BEEF-vdW on rescaled rev-vdW-DF2 geometries run on subsurface S (interstitial) at stepped Ir(211), S areal density 1.4 nm⁻², energetically preferred site between 2.15 and 4.3 Å deep (remark: the same calculation in rev-vdW-DF2 missed its lab check on pure metals; metastable, as a structure with a displaced host atom lies over 1 eV lower) finished: absorption energy E_abs (S from gaseous H2S minus H2, negative values exothermic) = 4.47 eV, energy referenced to sulfur adsorbed on the surface = 6.76 eV
r2SCAN+rVV10 on rescaled rev-vdW-DF2 geometries run on subsurface interstitial F under the Al-terminated Al3Ti(110) surface, 1.4 F atoms/nm², most stable site up to 2.15 Å deep (remark: the same calculation in rev-vdW-DF2 missed its lab check on pure metals) finished: energy of absorption per F atom from HF gas, releasing ½ H2 gas (negative for exothermic uptake) = 0.48 eV, energy referenced to fluorine adsorbed on the surface = 2.09 eV
BEEF-vdW on rescaled rev-vdW-DF2 geometries run on interstitial O in the subsurface of Si-terminated PtSi(011), a, b, c labelled so that b < a < c, 1.3 O atoms per square nanometre, most stable site 2.37 to 4.73 Å beneath the surface (remark: the same calculation in rev-vdW-DF2 missed its lab check on pure metals) finished: absorption energy E_abs (O from gaseous H2O minus H2, negative values exothermic) = 1.75 eV
r2SCAN+rVV10 on rescaled rev-vdW-DF2 geometries run on interstitial P in the subsurface of Si-terminated Mo3Si(110), P areal density 1.5 nm⁻², energetically preferred site in the top 2.15 Å of the solid (remark: the same calculation in rev-vdW-DF2 missed its lab check on pure metals; a host atom moved far off its site; metastable, as a structure with a displaced host atom lies lower) finished: energy change on absorbing one phosphorus atom from PH3 gas, leaving 3/2 H2 in the gas phase (negative if energy is released) = 1.91 eV, energy referenced to phosphorus adsorbed on the surface = 3.14 eV